| Formula | Space group | System | Functional | Result |
|---|---|---|---|---|
| orthorhombic SnGe2SiO8 | Pmmm, #47 | under uniaxial strain of +2% in the [010] direction | HSE06@PBE | calculated band gap 2.85 eV |
| HgZnSe2 | P3m1 | -0.8% biaxial strain in the (10-10) plane | Stillinger-Weber (force field) | energy relative to the unstrained cell 0.970 meV/atom; mean in-plane stress, positive in tension -0.753 GPa |
| tetragonal LuIn2Ge | P4/mmm, #123 | - | PET-MAD-S 1.6 (machine-learned potential) | shear modulus (Hill average) 29.16 GPa; Young's modulus (Hill average) 76.57 GPa; elastic constant C11 120.3 GPa; elastic constant C12 52.82 GPa; elastic constant C13 47.19 GPa; elastic constant C33 87.48 GPa |
| Fe7Ru | Im-3m | - | PBE | calculated band gap 0.00 eV |